Crystal	Symmetry	System	Method	Remark	Result
a free-standing (-111) film of 6 cation layers cut from monoclinic (P21/c) HfO2	-	bare	PBEsol on r2SCAN+rVV10 geometries	not checked against measurements	specific surface energy (mean of both faces) 1.18 J m-2; energy difference E − Em (m: bulk monoclinic P21/c phase) 266.8 meV per cation; magnitude of the vacuum potential step across the slab 0.00 eV
F on O's site in amorphous In-Ga oxide (In:Ga = 1:5)	-	at an O site originally bonded to Ga at 1.85 Å, Ga at 1.87 Å, Ga at 1.95 Å	r²SCAN	a learned potential made the glass; not checked against measurements; one site in one model; may include the glass's own relaxation; the ion has left its site, so it's more like an interstitial near a neutral vacancy	transition level (-1/+1) below Ec -0.54 eV
wurtzite GaN with In on 33.3% of the cation sites	-	(0001) film at +2% biaxial strain, one quasi-random Ga32In16N48 cell, lowest unconstrained path found for polarization reversal in 48 formula units	HSE06 on r2SCAN+rVV10 geometries	-	calculated electronic band gap (at the transition state) 1.85 eV
amorphous SiO2 with 4.1 OH per nm²	-	O atom (in a molecule with no bond to the surface; bonded to H and S; donating an H bond to O) of intact adsorbed MeSO3H, coverage 0.69 per nm²	r2SCAN ΔSCF on r2SCAN+rVV10 geometries	its lab check passed, but had no case like this; one small patch, and a learned potential made the glass; the surface is metastable, as it has a lower form	O 1s core-electron binding energy (CEBE) from the adsorbate-free substrate's vacuum level on a scale anchored to one measured line 539.14 eV; ΔEB(O 1s) relative to the substrate line 0.94 eV; initial-state component of the O 1s binding energy shift with respect to the substrate line 0.71 eV; ΔBE_final(O 1s) vs. substrate peak 0.23 eV
low-density non-crystalline InGaZnO4 (mass density 5.24 g/cm³)	-	O atom (bonded to 1 In, 1 Ga and 1 Zn at 1.81 to 2.29 Å), defect-free, melt-quenched sample 7	HSE06 on r2SCAN geometries	such values missed their lab check; a learned potential made the glass	¹⁷O NMR quadrupolar coupling parameter C_Q 5.27 MHz
bare amorphous Al2O3	-	reaction MoOCl4 → MoOCl3* + Cl*, 1.11 nm² cell, gas at 10 Pa	transition-state theory on r2SCAN+rVV10	this method missed its lab check on sticking probabilities; one patch of a glass that a learned potential made	log kb (base 10, backward reaction, s⁻¹) at 250 °C -3.3; log10 of the reaction probability at 250 °C 0.0
a (100) superlattice of rutile TiO2 and SiO2	-	3 and 1 cation planes in turn, stress-free, space group P2/m, the ideal rutile cell's axes, single domain at 0 K and fixed strain	GGA-PBEsol	the same calculation in r2SCAN+rVV10 missed its lab check; undoped rutile TiO2 comes out much too soft	smallest principal component of the static permittivity tensor 35.4; middle eigenvalue of ε_static 69.7; max. principal static k-value 245
Ti-substituted InGaZnO4 (R3m, 11.1% of the Ga sublattice, 1.4×10²¹ cm⁻³)	-	layered Ga/Zn ordering, periodically repeated neutral impurities, r2SCAN lattice of the pure host crystal, spin-orbit coupling not included	HSE06 on r2SCAN geometries	this method missed its lab check	calculated electron-induced band gap change in the pristine host (jellium model, equal carrier density) -0.130 eV; optical bandgap increase of the undoped host with as many excess electrons in a homogeneous neutralizing background 1.257 eV; optical mass of the pristine host at the same free-electron density with compensating jellium 0.443 m_e; unscreened plasma energy ħω_p of the undoped host at the same electron density in jellium 2.06 eV
planar-constrained layered hexagonal phase of AlN with 2.08% of the cations replaced by Be and 2.08% of the anions by O	-	relaxed lattice parameters and positions (zero stress), one Al47BeN47O SQS, no configurational averaging	r2SCAN+rVV10	not checked against measurements	lattice parameter a 3.286 Å; unit-cell parameter c 4.128 Å
SiC (carborundum)	P6_3mc	nickel interstitial at the 30-degree Si-core basal-plane Shockley partial, 4H polytype, Burgers vector 1/3⟨1-100⟩, line along ⟨11-20⟩, glide plane (0001), core structure: glide set, with its core atoms paired along the line, one defect per 12.3 Å of line	dielectric-dependent r2SCAN hybrid on r2SCAN geometries	the same calculation in r2SCAN missed its lab check in Si	defect–dislocation binding energy at midgap EF, q = +1 at the core and q = 0 in the bulk, positive for attraction 1.22 eV
the reaction CH3CHCH* → CH3CCH* + H* on Si-terminated NiSi2(111)	-	-	harmonic transition-state theory on r2SCAN+rVV10//rev-vdW-DF2	the same calculation in rev-vdW-DF2 missed its lab check on barriers	log₁₀ of the forward rate constant kf (s⁻¹) at 200 °C -2.0; log₁₀ of the forward rate constant kf (s⁻¹) at 300 °C 0.4; log₁₀ of the forward rate constant kf (s⁻¹) at 400 °C 2.1; common logarithm of the rate constant of the back reaction in s⁻¹ per site, at 300 °C and unit coverages 3.5
aqueous cleavage of the B-O bond of B(OH)2-OSi(OH)3 (a cluster model of borosilicate glass) by HF with HCl	-	with 3 extra water molecules treated explicitly, 1 mol L⁻¹ preassembled etchant, via an associative pathway	PBE0-D3(BJ)/SMD//B3LYP-D4	this method missed its lab check; in ωB97M-V/SMD it lies below a neighboring minimum, so is no barrier from that side	Gibbs free energy of the second transition state (H transfer) relative to the separated reactants at 25 °C 16.0 kJ/mol
Si(100)(2×1) with 0.5 ML OH and 0.5 ML H paired on each dimer, with OH confined to one side of the row	-	B atom (in BCl2; bonded to 2 Cl, and to O of the surface) of reacted BCl3 (split into BCl2HO (with OH from the slab, with no bond to the surface) and Cl (on Si)), surface coverage 0.85 nm⁻²	PBEsol ΔSCF on r2SCAN+rVV10 geometries	not checked against measurements; other products may be lower	boron 1s core-electron binding energy shift (ΔCEBE) from B bonded to 3 Cl in gaseous BCl3 -2.52 eV
LiRhIn2	Fm-3m	-	RPBE + Boltzmann transport	the same calculation in r2SCAN missed its lab check	carrier mean free path of the electrons at 295 K, as the ρλ product over the electron-phonon resistivity 9.36 nm; current-weighted average mean free path of electrons at 295 K 9.75 nm
gas-phase dissociative ionization e⁻ + ZrCl2(OMe)2 → ZrCl(OMe)2⁺ + Cl + 2 e⁻	-	-	B2GP-PLYP-D3(BJ)//ωB97X-D3(BJ)	not checked against measurements	reaction threshold energy from thermochemistry at 0 K 11.55 eV
bare (111)-oriented iridium surface	-	Mo atom (in Cl3MoO; bonded to O and 3 Cl, and to 2 Ir of the surface) of reacted MoOCl4 (split into Cl3MoO (on Ir) and Cl (on Ir)), surface coverage 0.98 nm⁻²	PBEsol ΔSCF on r2SCAN+rVV10 geometries	not checked against measurements; other products may be lower; less sure for a transition metal in a compound	Mo 3d5/2 core-electron binding energy shift (ΔCEBE) relative to Mo attached to O and 4 Cl in an isolated MoOCl4 molecule, after adding the adsorbate-free slab's work function -4.71 eV